Calculated properties

Within ωB97M-V//ωB97X-D3(BJ), gaseous Zr(O)H (name: hydridooxozirconium) is found to have a Zr 5s character of the vertically ionized orbital of 50 %, a Zr 4d character of the vertically ionized orbital of 41 %, a proportion of the orbital losing an electron on vertical ionization that is not described by the free atoms' occupied shells of 7 % and a root-mean-square (RMS) radius of the orbital from which the electron is removed in vertical ionization of 1.8 Å.